Computed values

Within HSE06 on r2SCAN+rVV10 geometries, a free-standing (111) slab of polar orthorhombic (Pca21) Hf0.5Zr0.5O2 with 4 cation layers (adsorbate-free, polar along c, Hf and Zr ordered in alternate layers) (remark: not checked against measurements) is found to have a bulk energy of the parent phase with respect to monoclinic P21/c bulk of 66.5 meV per cation and a vacuum level on the side the polarization points toward minus that on the opposite side of -1.62 eV.
Within one-shot HSE06 on r2SCAN+rVV10 orbitals and geometries, a free-standing (111) slab of polar orthorhombic (Pca21) HfO2 with 5 cation layers (1×2 slab, polar c axis, OH⁻ and H⁺ adsorbed on the positive and negative faces respectively, 1 of each per 90 Å² cell) (remark: not checked against measurements) is found to have a bulk energy of the parent phase with respect to monoclinic P21/c bulk of 71.9 meV per cation.
Within r2SCAN on r2SCAN+rVV10 geometries, a free-standing (001) slab of polar orthorhombic (Pca21) ZrO2 with 6 cation layers (polar axis c, with 2 × (O added as a peroxide) on each face per 27 Å² cell, faces named by its polarization as cut) (remark: not checked against measurements) is found to have a bulk energy of the parent phase with respect to monoclinic P21/c bulk of 50.0 meV per cation.